TaNb7P8 (#38), Ta_{Nb}^{×} defect (site 2 of 5), 32-atom supercell, referenced to the pure elements
functional: r2SCAN meta-GGA
defect formation energy: 0.17 eV

Fe2CoPtB2 (#42)
functional: DFT (PBEsol)
volume: 9.6 Å³/atom

Ca3LaNi8 (R3m), neutral Ni vacancy (site 1 of 4), 36-atom cell
functional: HSE06 hybrid DFT
density of states within about 0.4 eV of the Fermi level: 0.462 states/eV per atom

PH4I (#129), Sn_{P} defect, 1-in-8 replacement
functional: HSE06+D3(BJ)
computed widest gap near the Fermi level: 4.432 eV
computed gap between filled and empty levels: 0.000 eV
net spin moment of the cell: 1 μB
largest spin moment on one atom: 0.086 μB

AgAu2InSb2 (#115), Pb_{Ag} defect, 1-in-4 replacement
functional: HSEsol
density of states within about 0.4 eV of the Fermi level: 0.303 states/eV per atom

Pt2Pd3Cu (#123)
functional: r2SCAN meta-GGA
volume: 14.5 Å³/atom

Ti5In (#189)
functional: DFT (PBEsol)
density of states within about 0.2 eV of the Fermi level: 0.927 states/eV per atom
shear modulus (Hill average): 52.39 GPa
Young's modulus (Hill average): 137.1 GPa
elastic constant C11: 188.3 GPa
elastic constant C12: 88.74 GPa
elastic constant C13: 75.77 GPa

Au5Cu4Ga2 (#12)
functional: DFT (PBEsol)
shortest distance between two atoms: 2.603 Å